{"formula": "IrF6/Si2H6 thermal ALD process for Ir on Ir(111)", "case": "doses: 10 Pa for 2 s then 100 Pa for 10 s, with 5 s purges", "xc": "a mean-field microkinetic model on optB88-vdW//rev-vdW-DF2 (worse than guessing on published processes)", "remark": "this model missed its lab check; some by-products' volatility is assumed; saturation is unsure, as dense layers rebuild the surface", "lowest deposition temperature within the ALD window, scanned from 50 to 400 °C [°C]": 325, "upper temperature limit of the ALD window (scanned from 50 to 400 °C) [°C]": 400}
{"formula": "bare Rh(111) slab", "case": "N atom (bonded to 2 C and Zr, and to Rh of the surface; one of 3 alike) of intact adsorbed ZrCp(NMe2)3, θ = 1.01 nm⁻²", "xc": "RPBE ΔSCF on r²SCAN+rVV10 geometries", "remark": "its lab check passed, but had no case like this", "N 1s binding energy (referenced to the Fermi level, calibrated to one measured line) [eV]": 398.73}
{"formula": "amorphous Si3N4, surface groups: 4.3 NH2/nm² + 4.3 NH/nm²", "case": "reaction N-H* + MoCp2H2 → N-MoH(C5H5)2* + H2 (MoCp2H2 = bis(cyclopentadienyl)dihydridomolybdenum), lateral cell area: 1.16 nm²", "xc": "r²SCAN+rVV10", "remark": "this method missed its lab check on barriers; its edge-sharing tetrahedra may be unusually reactive; one patch of a glass that a learned potential made; the slab has a lower form", "activation barrier from the adsorbed state [eV]": 2.69, "transition-state level, with the zero of energy at the separated reactants [eV]": 1.82}
{"formula": "α-Al2O3", "sg": "R-3c", "case": "interstitial Ir, net spin 0 μB at charge +1 and 1 μB at charge 0", "xc": "r2SCAN meta-GGA", "remark": "one charge is never the lowest (negative U); such energies were too low in their lab check", "Eem for electron capture at q = +1 (vertical, if radiative) [eV]": 0.50, "vertical electron photoionization energy of the defect in charge state 0 [eV]": 4.55, "vertical emission energy for recombination of a valence band hole with the defect in charge state 0 [eV]": 2.60, "vertical excitation energy from the VBM to the defect level, initial charge state +1 [eV]": 6.65}
{"formula": "rearranged form of α-cristobalite SiO2(101) with NH2, after replacing 3.7 NH2 per nm² by Cl", "case": "reaction NH2(surface) + HCl(g) → Cl(surface) + NH3(g), lateral cell area of 1.63 nm²", "xc": "HSE06//r²SCAN+rVV10", "remark": "not checked against measurements; the surface is metastable, as it has a lower form", "cumulative average reaction energy up to this coverage, starting from zero [eV]": -0.28, "avg. reaction energy, initial coverage 2.5 nm⁻², final coverage as stated [eV]": -0.24}
{"formula": "SnCl4 adsorbed on Si(100)-(2×1), with one H on each dimer atom", "case": "coverage 0.85 per nm², reacted: split into SnCl3 (on Si) and Cl (on Si), 1 Sn-Cl bond opened", "xc": "rev-vdW-DF2//r²SCAN+rVV10", "remark": "not checked against measurements; other products may be lower", "energy of reactive adsorption from the gas phase, negative for exothermic adsorption [eV]": -1.15}
{"formula": "Mo(110) (clean surface)", "case": "reaction [C4H10O3P]* + Mo(PhEt)2 → [C4H10O3P]Mo(PhEt)* + PhEt (Mo(PhEt)2 = bis(ethylbenzene)molybdenum) at a full inhibitor layer of butylphosphonic acid (bound by BuPO3H2 → PC4H10O3* + ½ H2; 5.9 per nm²), less one molecule per cell,, lateral cell area: 1.54 nm²", "xc": "rev-vdW-DF2//r²SCAN+rVV10", "remark": "not checked against measurements; from a constrained structure, not a true saddle; its electronic state is in doubt; the reference layer relaxed to a lower form", "transition-state level, with the zero of energy at the separated reactants [eV]": 5.10, "activation barrier from the adsorbed state [eV]": 5.55}
{"formula": "ordered Hf0.5Zr0.5O2", "sg": "Pc, monoclinic", "case": "V_{O}, polar orthorhombic phase, Hf and Zr in alternate (001) planes, charge -1, spin 1/2, on the O site with 2 Hf and 2 Zr at a mean 2.19 Å, about C1 symmetry, nucleus: O with 2 Zr at 2.01 to 2.22 Å and 1 Hf at 2.08 Å, 2.22 Å from the atom with the most spin", "xc": "r²SCAN on HSE06 geometries", "remark": "in a test radical the isotropic part was over 25% off the all-electron value", "¹⁷O A_iso [MHz]": -12.3, "oxygen-17 anisotropic hyperfine constant b, defined by A∥ = a + 2b [MHz]": -3.22}
{"formula": "gaseous IrCp(CO)(py)", "case": "py: pyridine", "xc": "PBE0-D3(BJ)", "shortest Ir-C distance, centre to ligand [Å]": 1.810, "d_max(Ir-C), center to ligand [Å]": 2.307, "distance from the central Ir to the ligand N atom [Å]": 2.044, "intrinsic atomic orbital charge on the central Ir [e]": 0.56, "QTAIM charge on the central Ir [e]": 0.53}
{"formula": "gaseous AlCl(OSiMe3)", "case": "name: chloro(trimethylsiloxo)aluminium", "xc": "ωB97M-V//ωB97X-D3(BJ)", "Al 3s weight in the excess-electron MO of the relaxed anion [%]": 53, "Al 3p weight in the excess-electron MO of the relaxed anion [%]": 23, "Cl 3p weight in the excess-electron MO of the relaxed anion [%]": 12, "share of the attached electron's orbital in the relaxed anion not accounted for by the isolated atoms' occupied shells [%]": 4, "root-mean-square orbital radius r_rms of the excess electron (relaxed anion) [Å]": 2.0}
{"formula": "gaseous SnHBr3", "case": "name: tribromohydridotin", "xc": "binary-encounter-Bethe (BEB) theory on Hartree-Fock orbitals with an ωB97M-V threshold", "remark": "not checked against measurements", "electron-impact TICS at 100 eV [Å²]": 14.1, "electron-impact TICS at 200 eV [Å²]": 10.5, "electron-impact TICS at 500 eV [Å²]": 5.83, "electron-impact TICS at 1000 eV [Å²]": 3.45}
{"formula": "hafnon (hafnium silicate)", "case": "Ti_{Hf}, optimal growth conditions for doping, Ti at -7.8 eV and Hf at -9.45 eV on a chemical-potential scale where the pure elements are 0", "xc": "r²SCAN with HSE06 band edges", "remark": "not checked against measurements", "formation energy at the VBM for charge state 0 [eV]": 0.99, "formation energy at the VBM for charge state -1 [eV]": 5.16, "formation energy at the VBM for charge state -2 [eV]": 11.48, "formation energy for EF in the middle of the band gap [eV]": 0.99}
{"formula": "bare RuAl(110)", "case": "Br atom (in BrSi; bonded to Si) of reacted SiBr4 (split into BrSi (on Ru), 2 × Br (on Al and Ru) and Br (on Ru)), coverage 1.00 per nm²", "xc": "PBEsol ΔSCF on r²SCAN+rVV10 geometries", "remark": "not checked against measurements; other products may be lower", "Br 3d5/2 XPS chemical shift referenced to Br bonded to Si in the free SiBr4 molecule after addition of the adsorbate-free surface's work function [eV]": -2.37}
{"formula": "a Se vacancy near the interface of amorphous HfO2 on monolayer WSe2", "case": "1.6 Å into the monolayer WSe2 from interface 1, at a site bonded to 3 W", "xc": "HSE06+D3(BJ)", "remark": "one site in one model; shallow levels aren't counted", "equilibrium charge state at EF = E_VBM of monolayer WSe2 [e]": 0.00, "stable defect charge at EC − EF = 0 in 1L WSe2 [e]": -2}
{"formula": "gaseous MoOI2", "case": "10 Pa in 100 Pa of N2", "xc": "unimolecular rate theory on CCSD(T)//PBE0-D3(BJ)", "remark": "the same calculation in ωB97M-V missed its lab check on main-group rates", "log10 of the upper limit to the total single-step unimolecular decomposition rate in s⁻¹ at 100 °C": -28.2, "log10 of the upper limit to the total single-step unimolecular decomposition rate in s⁻¹ at 200 °C": -19.7, "log10 of the upper limit to the total single-step unimolecular decomposition rate in s⁻¹ at 300 °C": -14.3, "log10 of the upper limit to the total single-step unimolecular decomposition rate in s⁻¹ at 400 °C": -10.5}
{"formula": "bare bixbyite In2O3(111)", "case": "reaction InCl3(N2H4)* + 3 H* (on O) → In vacancy holding 3 H + InCl3(N2H4)(g) at a top In atom (originally bonded to 5 O), 1.78 nm² cell", "xc": "r²SCAN+rVV10", "remark": "not checked against measurements; a state may be metastable; the last uptake includes an O atom's return to its site", "E_des of the etch product [eV]": 3.10}
{"formula": "ethylenediamine-assisted Si–O hydrolysis step in the aqueous etching of SiO2 (modeled by the Si(OH)3-OSiH3 cluster)", "case": "3 additional explicit water molecules, 1 M etchant, associative mechanism", "xc": "ωB97M-V/SMD//B3LYP-D4", "remark": "this method missed its lab check; the change with temperature is unreliable", "Gibbs free energy of activation ΔG‡ at 80 °C for the greatest climb from the reactants or any previously reached minimum [kJ mol⁻¹]": 61.0, "log10 k (Eyring, per bond, k in s⁻¹, 80 °C, 1 M etchant)": 3.8}
{"formula": "amorphous gallium zinc oxide with an atomic Ga:Zn ratio of 5:1", "case": "Ga atom (bonded to 4 O; 3.61 Å from the defect) at an O vacancy holding one H (charge -1; as H on metal; the missing O was bonded to 2 Ga and 2 Zn; nearest metals Ga at 1.4 Å, Ga at 1.7 Å, Ga at 2.1 Å, Ga at 3.0 Å and Ga at 3.6 Å)", "xc": "r2SCAN meta-GGA", "remark": "not checked against measurements; a learned potential made the glass; metals trap two of the electrons, and in HSE06 such forms are almost never as stable as charge +1; without the cell's charged background, about 0.2 eV higher per unit of positive charge; with the core hole its sign may differ", "initial-state Ga 1s core-level shift (CLS) from the mean Ga binding energy in the defect-free film [eV]": 0.01, "initial-state Ga 1s core-level shift (CLS) from the same atom's binding energy in the pristine structure [eV]": -0.01}
{"formula": "cyclo[CH2CH2CH2CH2CH2CH]* + * → cyclo[CH2CH2CH2CH2CHCH]* + H* over Co(0001)", "xc": "rev-vdW-DF2", "C–H distance in the transition state, breaking bond [Å]": 1.44, "imaginary frequency of the transition state (magnitude, rigid slab) [cm-1]": 720, "net QTAIM charge on the adsorbate in the transition state [e]": -0.31, "zero-point vibrational energy correction to the forward reaction barrier [eV]": -0.13}
{"formula": "decomposition of adsorbed SiH3Cl to adsorbed SiH2Cl and adsorbed H on silicon-terminated CoSi2(111) with 16.1 preadsorbed silicon atoms per square nanometer", "case": "simulation cell of 1.12 nm² in the surface plane", "xc": "harmonic transition-state theory on RPBE//rev-vdW-DF2", "remark": "DFT didn't follow the whole path", "log10(k_rev/s⁻¹) at 300 °C, per site at unit coverages": 0.9, "log10 of the reaction probability per gas-surface collision at 300 °C": -10.1}
{"formula": "single Cu adatom on the W(110) surface whose outermost layer is one-quarter Sn", "xc": "transition-state theory on PBEsol with r²SCAN+rVV10's prefactor", "remark": "not checked against measurements; the added element's arrangement is assumed", "k_hop per path along the easiest direction (T = 25 °C) [s⁻¹]": 0.056, "k_hop per path along the easiest direction (T = 100 °C) [s⁻¹]": 34, "k_hop per path along the easiest direction (T = 250 °C) [s⁻¹]": 50000, "k_hop per path along the easiest direction (T = 400 °C) [s⁻¹]": 2.8e+06}
{"formula": "the aqueous cleavage of the Si-C bond of Si(CH3)2(OH)-CH3 (a cluster model of a low-k organosilicate) by water", "case": "3 further explicit waters, in pure water, dissociative path", "xc": "B3LYP-D4/C-PCM", "remark": "this method missed its lab check", "free energy rise between the two structures that determine the ωB97M-V barrier (25 °C) [kJ mol⁻¹]": 196.6}
{"formula": "ditungsten carbide", "sg": "P-31m, trigonal", "case": "Ru_{W}", "xc": "PBEsol on r²SCAN geometries", "remark": "not checked against measurements", "defect formation energy of dissolved Ru, chemical potentials fixed by bulk Ru and bulk W [eV]": 0.68}
{"formula": "low-density amorphous InGaZnO4 (4.75 g/cm³)", "case": "O atom (bonded to 2 In and 1 Ga at 1.84 to 2.30 Å), defect-free, melt-quenched sample 1", "xc": "r²SCAN with semicore states", "remark": "such values missed their lab check; a learned potential made the glass; the sign means little, as η is near 1", "C_Q (e²qQ/h) of ¹⁷O [MHz]": 4.22}
{"formula": "SiO2 (nitrided) on SiC (4H polytype, polar planes)", "case": "C atom (bonded to 4 Si at 1.87 to 1.93 Å; 1.9 Å from the defect's centre; 1.3 Å into the 4H-SiC from the interface at the Si face (0001) of 4H-SiC) at a Si dangling bond (backed by three C) (charge 0; spin moment 1 μB; 0.7 Å into the 4H-SiC from the interface at the Si face (0001) of 4H-SiC) in a stack", "xc": "HSE06 hybrid DFT", "remark": "one small model of the interface", "ground-state intrinsic atomic orbital (IAO) charge on the carbon atom [e]": -1.05}
{"formula": "ferroelectric lithium niobate", "case": "Ru_{i}", "xc": "r2SCAN meta-GGA", "distance between Ru and its nearest neighbor O in the +6 charge state [Å]": 1.82, "distance between Ru and its nearest neighbor O in the 0 charge state [Å]": 2.04}
{"formula": "amorphous organosilicate dielectric (SiCOH) averaging 0.67 methyl groups per silicon atom (simulated as Si27C18O45H54)", "case": "reaction Si-CH3 + H2S → Si-SH + CH4 of one molecule with one Si-CH3 bond, reactant state with the molecule at one bond selected as typical: 1.84 Å long, 3 O and 1 C on the attacked Si, 3 H and 1 Si on the outgoing C, whose other bonds lie at 111°, 111° and 111° to it", "xc": "r²SCAN+rVV10", "remark": "the glass is a bond-switching model", "distance between the attacked Si and the leaving C [Å]": 1.83, "internuclear distance r between the attacked silicon and the sulfur of the attacking molecule [Å]": 4.96, "distance between the attacking molecule's sulfur and the transferring hydrogen [Å]": 1.34, "r(leaving C···transferred H) [Å]": 4.51}
{"formula": "W(110)/a-Al2O3/W(110)", "case": "O atom (bonded to 4 Al at 1.87 to 2.05 Å; 3.7 Å into the amorphous Al2O3 from the electrode's outer plane) in a stack", "xc": "r²SCAN ΔSCF", "remark": "atoms' shifts narrowly missed their lab check; one small model of the interface; the stack has a lower, rebuilt form; the oxide's binding energies are probably too high", "O 1s binding energy relative to the Fermi level, calibrated to one measured line [eV]": 532.18}
{"formula": "the aqueous equilibrium [TaF6]⁻ + F⁻ ⇌ [TaF7]²⁻", "xc": "r²SCAN-D4/SMD//B3LYP-D4 with 12 explicit outer waters", "remark": "the same calculation in ωB97M-V/SMD missed its lab check; the method's mean absolute error on like measurements is 1.9 log units", "log stability constant (log₁₀ K) at 25 °C": 2.4}
{"formula": "amorphous InGaZnO_x (In/Ga/Zn molar ratio 4/2/3)", "case": "O atom (bonded to 2 In and 2 Zn; 3.94 Å from the defect) at an O vacancy holding two H (charge 0; as two H on metals; the missing O was bonded to 3 In and 1 Zn; nearest metals Zn at 2.1 Å, In at 2.2 Å, In at 2.3 Å, In at 2.5 Å and Zn at 3.1 Å)", "xc": "r2SCAN meta-GGA", "remark": "not checked against measurements; a learned potential made the glass; with the core hole its sign may differ", "initial-state O 1s core-level shift (CLS) from the mean O binding energy in the defect-free film [eV]": 0.21, "initial-state O 1s core-level shift (CLS) from the same atom's binding energy in the pristine structure [eV]": 0.11}
{"formula": "gallium nitride", "case": "nearest-neighbor B_{Ga}–V_{Ga} pair, charge -2, spin 1/2, about C1 symmetry, nucleus: Ga with 4 N at 1.93 to 1.99 Å, 1.99 Å from the atom with the most spin", "xc": "HSE06 hybrid DFT", "remark": "the isotropic part lacks core polarization", "smallest-magnitude principal value of the ⁶⁹Ga hyperfine tensor [MHz]": -97.4, "⁶⁹Ga A-tensor eigenvalue of intermediate magnitude [MHz]": -100, "⁶⁹Ga A-tensor eigenvalue of largest magnitude [MHz]": -104}
{"formula": "platinum", "sg": "Fm-3m, cubic", "case": "brittle cleavage parallel to the (111) crystallographic plane, cut across the 2.27 Å interlayer gap", "xc": "r2SCAN meta-GGA", "remark": "a lower, probably false magnetic state was set aside", "rigid-body separation energy E_sep at a crack opening of 1.4 Å [J m-2]": 2.674, "rigid-body separation energy E_sep at a crack opening of 1.9 Å [J m-2]": 3.051, "rigid-body separation energy E_sep at a crack opening of 2.6 Å [J m-2]": 3.271, "rigid-body separation energy E_sep at a crack opening of 3.6 Å [J m-2]": 3.355, "unrelaxed cleavage energy at full separation [J m-2]": 3.374}